Calculations on NbPt4S6Se4 in P3m1 (uniaxial strain ∥ [11-20]: +2.4%) with SCAN+rVV10 yield a density of states within about 0.4 eV of the Fermi level of 0.203 states/eV per atom.

Calculations on MnF3 in Pm-3m (magnetic ordering: ferromagnetic) with DFT-LDA yield a density of states within about 0.4 eV of the Fermi level of 0.144 states/eV per atom, a spin polarisation near the Fermi level of 99.44 % and a largest spin moment on one atom of 3.276 μB. As measured, MnF3 (monoclinic, C2/c) has an ordered moment of 4 μB (for Mn, neutron diffraction).

Calculations on SrFeAl2 in P2_1/m with HSE yield a density of states within about 0.4 eV of the Fermi level of 0.474 states/eV per atom and a largest spin moment on one atom of 2.959 μB.

With MVS, we obtain for Mn2AlGaGe2 in Imma (magnetic ordering: ferromagnetic) a density of states within about 0.4 eV of the Fermi level of 0.424 states/eV per atom, a spin polarisation near the Fermi level of -12.63 % and a largest spin moment on one atom of 2.979 μB.

Calculations on SrRu2GeAs in Fmm2 (Fmm2 atomic arrangement) with vdW-DF3-opt1 yield a density of states within about 0.4 eV of the Fermi level of 0.477 states/eV per atom.

With rev-vdW-DF2, we obtain for Zr2WReS8 in Pmm2 (shear strain of +1.5% between the [100] and [001] directions) a density of states within about 0.4 eV of the Fermi level of 0.434 states/eV per atom, an energy relative to the unstrained cell of 0.580 meV/atom and a shear stress of 0.624 GPa.

With SOGGA, we obtain for PtCo5Al6 in Cmmm (at 4 gigapascals) a density of states within about 0.4 eV of the Fermi level of 0.499 states/eV per atom, a spin polarisation near the Fermi level of 20.07 % and a largest spin moment on one atom of 0.302 μB.

Calculations on InSnCu2 in P-3m1 (P-3m1 order with 25% unlike pairs) with GGA-PBEsol yield a density of states within about 0.4 eV of the Fermi level of 0.356 states/eV per atom and an energy relative to the P-3m1 order with 50% unlike pairs of 5.040 meV/atom.